Computed values

[r2SCAN] Ga3Al2As5 in Imm2: wavenumber of the lowest-lying optical phonon at the Brillouin zone centre (negative if imaginary) = 68.91 cm⁻¹, mean phonon thermal conductivity κ_ph at a temperature of 300 K = 33.59 W m⁻¹ K⁻¹, lattice thermal conductivity (κ_xx + κ_yy + κ_zz)/3 at 300 K with one isotope per element = 34.04 W m⁻¹ K⁻¹
[TM] β-cobalt aluminide: calculated electronic band gap = 0.00 eV; vs experiment: band gap = 0 eV (metallic, no gap)
[HSE06] monoclinic ZnCdMg4O6 in C2/m, No. 12: formation energy per atom = -2.23 eV/atom
[PBEsol] monoclinic HgSn2Pb2S5 in Cm, No. 8, biaxially strained by +1.5% in the (010) plane: volume per atom = 25.0 A^3/atom
[PBEsol] orthorhombic MoHf2 in Cmcm, No. 63: volume per atom = 19.1 A^3/atom
[PBEsol] hexagonal In3Cu3Pd2 in P-62m, No. 189 (remark: without LO-TO splitting): ω_max(Γ) = 202 cm⁻¹
[PBEsol] rhombohedral zinc cyanamide in R-3m, No. 166 (remark: without LO-TO splitting): ω_max(Γ) = 2073 cm⁻¹
[PET-MAD-S 1.6 (machine-learned potential)] orthorhombic Al4GaP5 in Imm2, No. 44: wavenumber of the lowest-lying optical phonon at the Brillouin zone centre (negative if imaginary) = 93.63 cm⁻¹, mean phonon thermal conductivity κ_ph at a temperature of 300 K = 43.54 W m⁻¹ K⁻¹, lattice thermal conductivity (κ_xx + κ_yy + κ_zz)/3 at 300 K with one isotope per element = 44.31 W m⁻¹ K⁻¹
[GAM] orthorhombic AlRhTa in Imma, No. 74, cell parameters taken from TaCuAl: near-Fermi-level density of states (DOS, window half-width ≈ 0.2 eV) = 0.994 states/eV per atom
[GFN1-xTB (tight binding)] hexagonal GeSi3 in P-6m2, No. 187: volume per atom = 22.6 A^3/atom
[mBEEF] TiCo4Ga in F-43m, on the lattice of LuCo4Ga (remark: doubtful): near-Fermi-level density of states (DOS, window half-width ≈ 0.2 eV) = 1.000 states/eV per atom, spin polarisation in the vicinity of the Fermi level = -49.10 %, highest spin magnetic moment among all atomic sites = 1.594 Bohr magnetons
[r2SCAN] cubic SnCuIr2 in Fm-3m, No. 225: wavenumber of the lowest-lying optical phonon at the Brillouin zone centre (negative if imaginary) = 127.2 cm⁻¹
[HISS] BaCaAuAg in F-43m: incompressibility = 31 GPa
[LDA] tetragonal Al3Rh2Mn in P4/mmm, No. 123, biaxially strained by +1.5% in the (001) plane: volume per atom = 12.8 A^3/atom
[PBEsol] cubic AuNiTe in F-43m, No. 216: incompressibility = 120 GPa
[r2SCAN] ZrZnCoAl in F-43m: volumetric mass density = 6.846 g cm⁻³, average nearest-neighbor distance = 2.673 Å, lattice constant a = 6.174 Å, average distance from the Zn site to its 8 nearest neighbors = 2.673 Å